Computed values

Q: What does DFT-HSE06 give for a sheet of In2Sb2TeSe5 (remark: doubtful)?
A: The electron affinity is 4.90 eV.

Task: estimate the DFT-PBE result for a (101) slab of L10 InMg (film 13.1 angstroms in thickness).
Answer: surface energy 0.45 J/m²

Q: What does DFT-r2SCAN give for a (11-20) slab of ZnGeO₃ ilmenite (film 5.0 angstroms in thickness)?
A: The electron affinity is 4.66 eV.

Task: estimate the DFT (LDA) result for the (11-20) surface of TiMoN2 (P-6m2) (8.6 Å film).
Answer: work function 4.01 eV

Task: estimate the DFT-PBEsol result for a (100) slab of SnHfO₄ (Cmmm) (film 6.8 angstroms in thickness).
Answer: ionization potential 7.73 eV

Task: estimate the DFT (LDA) result for the neutral v_O defect (site 1 of 4) in NbYO₄ (P2₁) (24-atom supercell, referenced to the pure elements) (remark: doubtful: it includes the strain energy of another functional's geometry).
Answer: defect formation energy 5.81 eV

Task: estimate the Stillinger-Weber (force field) result for Zn₅SSe₃Te (Imm2).
Answer: lowest optical phonon at the zone centre (negative if imaginary) 56.62 cm⁻¹

Task: estimate the DFT-PBE result for the neutral v_Sn defect in SnGeO₄ (Pnc2) (supercell of 24 atoms).
Answer: mean outward shift of the defect site's first shell of neighbours 0.029 Å and largest shift of a host atom 0.185 Å

Task: estimate the r²SCAN+D3(BJ) result for a neutral Te vacancy in vulcanite CuTe (Pmmn) (32-atom cell).
Answer: density of states within about 0.4 eV of the Fermi level 0.408 states/eV per atom

Task: estimate the DFT-PBEsol result for the Al_Si defect in VScSi₂S₂ (P4mm) (1 in every 8 substituted).
Answer: density of states within about 0.4 eV of the Fermi level 0.452 states/eV per atom

Task: estimate the MS2 result for a (001) slab of cubic TaC (film 8.9 angstroms in thickness).
Answer: density of states within about 0.2 eV of the Fermi level 0.283 states/eV per atom

Q: What does DFT-PBEsol give for defect chalcopyrite Ga₂ZnTe₄ (remark: doubtful)?
A: The mean electronic relative permittivity is 11.09 and the long-wavelength refractive index (mean over directions) is 3.330.

Q: What does DFT-PBEsol give for a (100) slab of SnGe (C2/m) (film 10.7 angstroms in thickness) (remark: doubtful)?
A: The density of states within about 0.2 eV of the Fermi level is 0.370 states/eV per atom.

Q: What does DFT-PBE give for BaSrHfSnO6 (I-4)?
A: The mean electron mass is 0.38 electron masses.

Task: estimate the DFT-r2SCAN result for the neutral v_Al defect in AlCo₂ (P-3m1) (supercell of 36 atoms).
Answer: density of states within about 0.4 eV of the Fermi level 0.592 states/eV per atom, spin polarisation near the Fermi level -41.02 %, net spin moment of the cell 32.42 μB and largest spin moment on one atom 2.175 μB

Q: What does DFT-r2SCAN give for a (001) slab of CoS₂ (Pa-3) (film 8.1 angstroms in thickness)?
A: The net moment is 0.33 μB per atom.

Task: estimate the r²SCAN+rVV10 result for Ge₄O₂SeTe (Pm).
Answer: volume 20.7 Å³ per atom

Q: What does DFT (LDA) give for Hg substituting for Ga (site 1 of 2) in GaAl2Sb3 (P3m1) (1 in 6)?
A: The computed gap between filled and empty levels is 0.000 eV.

Q: What does HSE06@PBE give for a (010) slab of monoclinic HfO₂ (film 7.7 angstroms in thickness)?
A: The ionization potential is 4.91 eV.

Task: estimate the DFT-PBE result for CaSb₂ (P2₁/m).
Answer: volume 28.8 Å³ per atom

Q: What does DFT-r2SCAN give for the neutral Si_Ge defect (site 2 of 2) in Ge₂SiN₄ (P2₁/m) (supercell of 28 atoms)?
A: The mean outward shift of the defect site's first shell of neighbours is -0.081 Å and the largest shift of a host atom is 0.090 Å.

Q: What does DFT-PBEsol give for SnInCu₂Au₂ (I4mm)?
A: The energy of formation is -0.14 eV per atom.

Q: What does DFT-PBE give for Al₃GaZn₆O₁₂ (Cm)?
A: The volume is 11.0 Å³ per atom.

Q: What does PET-OMat-S (machine-learned potential) give for the Bi_Zr defect in rutile-type ZrO₂ (1 in every 8 substituted)?
A: The substitution energy is 7.77 eV.

Task: estimate the MACE-MPA-0 (machine-learned potential) result for Bi2Sb2Se3Te3 (C2/m).
Answer: lowest optical phonon at the zone centre (negative if imaginary) 33.15 cm⁻¹

Task: estimate the DFT-PBEsol result for the neutral v_As defect (site 3 of 3) in Ga₅As₃Sb₂ (Cm) (supercell of 30 atoms) (remark: doubtful).
Answer: net spin moment of the cell 0.398 μB and largest spin moment on one atom 0.025 μB

Q: What does MACE-MPA-0 (machine-learned potential) give for Ga₂InK (Fm-3m)?
A: The bulk modulus is 25 GPa.

Q: What does DFT-PBEsol give for Ga substituting for Hg in HgZnSe2 (R3m) (under -1% of biaxial strain in the (0001) plane ({111} on the underlying cubic axes), 25% Ga) (remark: doubtful)?
A: The lattice constant c is 20.70 Å.

Q: What does DFT-PBE give for the N_O defect (site 2 of 2) in MgSeO (R3) (1 in every 8 substituted)?
A: The net spin moment of the cell is 0.928 μB and the largest spin moment on one atom is 0.191 μB.

Q: What does DFT-PBEsol give for Ga2AsSb (P3m1)?
A: The density of states within about 0.4 eV of the Fermi level is 0.059 states/eV per atom.

Q: What does DFT-PBEsol give for a nanosheet of Sn₃Ge₃H₂ (Br substituted for the outermost H atoms)?
A: The mean distance to the nearest neighbour is 2.491 Å, the height between the outermost atoms is 14.17 Å and the distance from a replaced site to the nearest atom of the rest of the film is 2.352 Å.

Task: estimate the DFT-PBE result for the (010) surface of TiMo2 (P21/m) (11.0 Å film).
Answer: work function 4.08 eV